[DFT (r2SCAN)] (110) Zr2InAl surface in P4/mmm, thickness t = 8.6 Å: surface energy = 1.45 J m⁻²
[PBEsol+D3(BJ)] (11-20) Na3LaCl6 surface in R-3, thickness t = 14.0 Å (remark: doubtful: it includes the strain energy of another functional's geometry): surface energy = 0.46 J m⁻²
[HISS+SOC] (100) AuAsO3 surface in C2/m, thickness t = 4.8 Å (remark: doubtful: it includes the strain energy of another functional's geometry): surface energy = 0.34 J m⁻²
[HISS] (100) TlSe-type InGaTe2 surface in I4/mcm, thickness t = 8.3 Å (remark: doubtful: it includes the strain energy of another functional's geometry): surface energy = 0.15 J m⁻²
[PET-OMat-S (machine-learned potential)] (100) Rh8In surface in I4/mmm, thickness t = 8.1 Å: surface energy = 2.15 J m⁻²
[HISS] (001) Pd4Ag surface in Immm, thickness t = 13.8 Å (remark: doubtful: it includes the strain energy of another functional's geometry): surface energy = 1.62 J m⁻²
[BEEF-vdW] (110) full-Heusler MnCo2Al surface, thickness t = 9.9 Å (remark: doubtful: it includes the strain energy of another functional's geometry): surface energy = 2.48 J m⁻²
[PET-MAD-S 1.6 (machine-learned potential)] (111) Ti3Ga surface in Pm-3m, thickness t = 6.9 Å: surface energy = 2.06 J m⁻²
[hybrid DFT (HSE06)] ThSe in Pm-3m, (110) surface, 10.2 Å film (remark: doubtful: it includes the strain energy of another functional's geometry): surface energy = 1.11 J m⁻²
[optB88-vdW] Au3Ag2In in P2/m, (001) surface, 12.8 Å film (remark: doubtful: it includes the strain energy of another functional's geometry): surface energy = 0.81 J m⁻²
[BEEF-vdW] (101) V2Co2Zn surface in P4/mbm, thickness t = 9.9 Å (remark: doubtful: it includes the strain energy of another functional's geometry): surface energy = 2.45 J m⁻²
[DFT (PBEsol)] Pb4Cd2S3Se3 in C2/m, (010) surface, 18.5 Å film: surface energy = 0.42 J m⁻²
[r2SCAN+SOC] (001) Y5Bi4S surface in I4/m, thickness t = 12.3 Å (remark: doubtful: it includes the strain energy of another functional's geometry): surface energy = 0.48 J m⁻²
[MS1] (10-10) Nb2ZnAl3 surface in P63/mmc, thickness t = 13.3 Å (remark: doubtful: it includes the strain energy of another functional's geometry): surface energy = 1.92 J m⁻²
[PET-MAD-S 1.6 (machine-learned potential)] GaAl4Sb5 in I-4m2, (100) surface, 8.7 Å film: surface energy = 0.64 J m⁻²
[HISS] RaF2 in Fm-3m, (110) surface, 9.0 Å film (remark: doubtful: it includes the strain energy of another functional's geometry): surface energy = 0.41 J m⁻²